formula & symmetry & case & theory & remark & result \\
\hline
B1 scandium arsenide & - & - & PET-OMAD-S (machine-learned potential) & - & shear modulus (VRH average) 51.30 GPa; E_Hill 129.1 GPa; second-order elastic constant C11 205.3 GPa; second-order elastic constant C12 30.86 GPa; second-order elastic constant C44 35.41 GPa \\
Sn3Te2 & No. 11 & - & WC & - & calculated bandgap 0.00 eV \\
Al2CoIr & No. 225 & - & PET-OMat-S (machine-learned potential) & - & volume 12.8 Å³ per atom \\
lithium peroxide & No. 131 & - & r²SCAN & - & electronic DOS in a window of about ±0.2 eV centered on the Fermi energy 0.139 states/eV per atom \\
SnO & - & sheet, -2% biaxial strain in its plane & PBEsol & - & E_strain 7.623 meV per atom; mean in-plane 2D stress (positive = tensile) -1.774 N/m \\
AgLi2P & No. 194 & at 3 GPa & r²SCAN & - & electronic DOS in a window of about ±0.2 eV centered on the Fermi energy 0.063 states/eV per atom \\
Pb2Ni3S2 & No. 166 & on the lattice of Rh3Pb2S2 & PBEsol & - & mean nearest-neighbour (NN) spacing 2.362 Å; ⟨d⟩ from the Ni site to its 2 NNs 2.170 Å \\
Ca2AsVO6 & No. 87 & - & PBEsol & doubtful: the run may have ended in a false, metastable or unconverged electronic or spin state & magnetic moment 0.19 Bohr magnetons per atom \\
Se5Te & No. 5 & +1.5% biaxial strain in the (010) plane & LDA & - & volume 25.0 Å³ per atom \\
rubidium hydroxide & No. 11 & +1.5% biaxial strain in the (010) plane & PBEsol & - & me* 0.43 m_0 \\
Ni4Pd & Immm & - & PBE & - & magnetic moment 0.59 Bohr magnetons per atom \\
Ru5Hf & No. 216 & - & PBE & - & E_f 0.12 eV/atom \\